Simulation summary

Within r²SCAN+rVV10, averaged at 300 K, ZrCoBi (space group F-43m) is found to have an average hole effective mass of 1.26 m_0.